DFT results

Calculations on double perovskite ScPb2SbO6 with LDA yield an effective mass of electrons of 0.28 m0.
Calculations on monoclinic MgCdZnO3 (space group P21, No. 4) with vdW-DF-C09 yield an effective mass of electrons of 0.20 m0.
With revPBE, we obtain for monoclinic ordered Ge2.5Sn0.5N4 (space group Pm, No. 6) an effective mass of electrons of 0.19 m0.
Calculations on trigonal ordered Cd0.5Zn0.5Se (space group P3m1, No. 156) (using the CdZnS2 cell parameters) with PBE yield an effective mass of electrons of 0.09 m0.
Calculations on LiInO2 (space group I41/amd) (+3% biaxial strain in the (001) plane) with r2SCAN+rVV10 yield an effective mass of electrons of 0.32 m0.
Calculations on InGaAl2O6 (space group R3) (-1.2% biaxial strain in the (10-10) plane) with LDA yield an effective mass of electrons of 0.32 m0.
With PBE, we obtain for orthorhombic ordered AlSb0.5As0.5 (space group Pmn21, No. 31) an effective mass of electrons of 0.41 m0.
Calculations on TiSi3O8 (space group P3m1) (+1.5% biaxial strain in the (10-10) plane) with r2SCAN (remark: doubtful) yield an effective mass of electrons of 5.41 m0.
Calculations on rhombohedral Li2TiWO6 (space group R3, No. 146) with PBEsol (remark: doubtful) yield an effective mass of electrons of 1.37 m0.
With RPBE, we obtain for Ca3AsSb (space group Pmm2) (+2% biaxial strain in the (001) plane) (remark: doubtful) an effective mass of electrons of 0.32 m0.
Calculations on monoclinic ordered Ga0.5Al0.5N (space group Pm, No. 6) with PBE yield an effective mass of electrons of 0.29 m0.
Calculations on SnSi4Ge5 (space group Imm2) with GFN1-xTB (tight binding) (remark: doubtful: the gap is so narrow that the bands may be inverted) yield an effective mass of electrons of 0.32 m0.
Calculations on orthorhombic Pb2HfZrO6 (space group Pmm2, No. 25) with PBE yield an effective mass of electrons of 0.33 m0.
With PBEsol, we obtain for alpha-germanium(IV) nitride (+2.4% [0001] uniaxial strain) an effective mass of electrons of 0.25 m0.
With PBE, we obtain for monoclinic Ag2Si2O5 (space group P2, No. 3) an effective mass of electrons of 0.56 m0.
With PBEsol, we obtain for monoclinic HfGeSiO6 (space group P2, No. 3) an effective mass of electrons of 0.64 m0.
With LAK, we obtain for tetragonal ordered Mg0.5Zn0.5Se (space group P-4m2, No. 115) (-0.5% isotropic strain within the (100) plane) an effective mass of electrons of 0.19 m0.
As measured, unstrained RbCl (rock salt, Fm-3m) has an electron mass of 1.04 m_e (polaron mass). Calculations on B2 rubidium chloride (-1% isotropic strain within the (110) plane) with PBEsol+SOC yield an effective mass of electrons of 0.36 m0.
With PBE, we obtain for hexagonal ordered W0.75Mo0.25Te2 (space group P-6m2, No. 187) (uniaxially strained by +2.4% along [11-20], zero transverse strain) an effective mass of electrons of 0.76 m0.
Calculations on rhombohedral Cd3ZnS2Se2 (space group R3m, No. 160) (+3% isotropic strain within the (11-20) plane) with PBEsol (remark: doubtful: the gap is so narrow that the bands may be inverted) yield an effective mass of electrons of 0.07 m0.
With r2SCAN, we obtain for Ga2AlPAs2 (space group P3m1) (+1.5% biaxial strain in the (11-20) plane, other dimensions held) an effective mass of electrons of 0.08 m0.
With r2SCAN, we obtain for ScAlN2 (space group P-6m2) (on the lattice of InAlN2) an effective mass of electrons of 0.24 m0.
With PBEsol, we obtain for rhombohedral MgCdSn2O6 (space group R3, No. 146) an effective mass of electrons of 0.22 m0.
Calculations on tetragonal ordered GaP0.4As0.6 (space group I-4m2, No. 119) (-1.6% isotropic strain within the (001) plane) with PBE yield an effective mass of electrons of 0.04 m0.